With r2SCAN+rVV10, we obtain for Cu3 Si1 Te4 (space group I-42m, No. 121) a K0 of 64 GPa.
Calculations on the (01-12) facet of Cr2 Ga1 Mn3 (space group P-3m1, No. 164) with r²SCAN yield an E_surf of 1.5 J/m^2.
With r²SCAN, we obtain for Sc2Zr3N4 (space group C2/m) a ΔHf of -1.8 eV per atom.
With r2SCAN, from the Fermi surface, we obtain for A15 Mo3Sn (space group Pm-3n, No. 223) an average plasma frequency ωp of 5.33 eV.
With r²SCAN, we obtain for Cu2 Si3 Sr3 (space group Amm2, No. 38) a shear modulus of 21 GPa and a tensile modulus of 53 GPa.
Calculations on As1 Mg1 P1 Si1 (space group Cc, No. 9) with r²SCAN yield a K0 of 72 GPa.
Calculations on As4 S3 Sc8 (space group C2/m, No. 12) with r²SCAN yield a ρ(300 K) for 8 nm × 8 nm wire (r2SCAN, SOC-corrected where applicable) of 66.6 uOhm cm, an electron Drude lifetime τD at T = 300 K from r2SCAN, with spin–orbit correction if any of 12.5 fs, a phonon-limited resistivity at 77 K from the Ziman formula (r2SCAN, including any spin-orbit correction) of 4.98 uOhm cm, a ħω_p (r²SCAN) of 2.95 eV, a r2SCAN phonon-limited temperature coefficient of resistivity α at 300 K with any correction for spin-orbit coupling of 0.384 % per K and a resistivity along the most resistive direction divided by that along the least resistive (r²SCAN, any spin-orbit correction included) of 1.10.
With Boltzmann equation in PET-OMat, on a structure that the potential relaxed and DFT didn't, we obtain for α-MnMoO4 (temperature: 300) (remark: without scattering by spins) a κph,b (300 K, MLIP + BTE) of 1.21 W/(m·K) and a phonon thermal conductivity along the c axis at 300 K from the BTE with an ML potential of 1.39 W/(m·K).
With HSE06, we obtain for Ga2Ge2O7 (space group C2/c) a calculated smallest valence-to-conduction band separation at the same k-point of 4.88 eV and a calculated band gap including spin-orbit coupling of 4.87 eV.
Calculations on Ti4AgCdC2 (space group P-6m2) with r²SCAN (remark: the magnetic order is undecided) yield a largest atomic magnetic moment of 0.11 Bohr magnetons, a Js of 0.06 T and a modulus of the electron spin polarization P(EF) of 19 %.
Calculations on Al3 Zr5 (space group I4/mcm, No. 140) with r²SCAN yield a degree of cancellation of the positive thermal expansivity contribution by negative-γ phonon modes at T = 300 K (r2SCAN meta-GGA) of 0.00 %, a direction-averaged CLTE at 300 K (full QHA with r2SCAN) of 7.9 ppm/°C and a r2SCAN mismatch in average coefficient of linear thermal expansion at 300 K against a target of 21 × 10⁻⁶/K of 13.3 ppm/°C.
Calculations on N1 V8 (space group P42/mnm, No. 136) with isotropic Eliashberg theory in r2SCAN yield an isotropic Migdal–Eliashberg critical temperature of 4.6 K.
With r2SCAN+rVV10, we obtain for Ga2 O7 Si2 (space group C2/c, No. 15) a volume per atom of 11 Å³/atom.
With r²SCAN, we obtain for Li2 Mn1 Se4 Sn1 (space group I-4, No. 82) a largest atomic magnetic moment of 4.29 Bohr magnetons, a Js of 0.00 T and an E(lowest non-FM order) − E(FM) of -6 meV per magnetic atom.
With r2SCAN+rVV10, we obtain for Ir2 P2 Sr1 (space group P3221, No. 154) a magnetization M of 0.0 Bohr magnetons per atom.
With r2SCAN+DMFT at 600 K with no U on the anions, we obtain for ZnMnCl4 (space group P21/c) (double counting: following, bands: r2scan, kelvin: 600, wavelength: 633) a paramagnetic band gap in the DMFT optical calculation of 4.0 eV, a DMFT reflectance at 633 nm of 9 %, a DMFT absorption coefficient at 633 nm of 0.0 per μm, a DMFT absorption onset (α = 5 μm⁻¹) in the insulating state of 5.3 eV and a DMFT-calculated solar absorptivity at a film thickness of 200 nm of 0.0 %.
Calculations on chalcopyrite LiAlTe2 with HSE06 yield a static dielectric constant κ of 8.
With Boltzmann equation in PBEsol, we obtain for Ba2MnS3 (space group Pnma) (temperature: 300) (remark: without scattering by spins) a mean κL at 300 K (BTE, PBEsol) of 2.16 W/(m·K), a PBEsol Boltzmann-transport lattice thermal conductivity κl along the lowest-κ direction at 300 K of 1.67 W/(m·K) and a ratio of κph in the most conductive direction to that in the least conductive (300 K, Boltzmann equation, PBEsol) of 1.78.
Calculations on N1 Re3 (space group P-6m2, No. 187) with r2SCAN+rVV10 yield a volume per atom of 12 Å³/atom.
With derived from AMSET without the carriers' screening of phonons (r2SCAN's bands fitted to HSE06's, with spin-orbit coupling), and from the phonons' Boltzmann equation (r2SCAN+rVV10), we obtain for I-Cu2WSe4 a dimensionless figure of merit at 600 K, optimised over electron concentration, with the phonon thermal conductivity scaled from 300 K of 0.342.
Calculations on VW2Mo2 (space group C2/m) with r²SCAN yield a calculated bandgap energy of 0.0 eV.
With r2SCAN+rVV10, we obtain for Cu2 In2 Mg1 S5 (space group Cm, No. 8) a maximum acousto-optic figure of merit M2 for longitudinal waves of 25.40 10⁻¹⁵ s³/kg, a largest Brillouin scattering figure of merit n⁷p²/ρv of 721.3 10⁻⁹ m² s/kg, a pressure dependence of the mean index of refraction d⟨n⟩/dP of -13.69 10⁻³ per GPa and a highest photoelastic stress coefficient of 32.14 per TPa.
With Boltzmann equation in r2SCAN, we obtain for Ca1 O6 Pt3 (space group Cmmm, No. 65) a relative coherence contribution to the lattice thermal conductivity at 300 K (BTE, r2SCAN) of 0.38 %, a r2SCAN Boltzmann-transport lattice thermal conductivity anisotropy (highest/lowest direction) at 300 K of 1.43, a lattice thermal conductivity along the least conductive direction at 300 K (BTE, r2SCAN) of 36.04 W/(m·K), an average phonon broadening relative to mode frequency at 300 K from the BTE with the r2SCAN functional of 0.57 % and an orientationally averaged κ_lat at 300 K from r2SCAN of 43.5 W/(m·K).
Calculations on AgMgGaSe3 (space group Cc) with r²SCAN yield an optical dielectric constant calculated with r2SCAN of 6.20.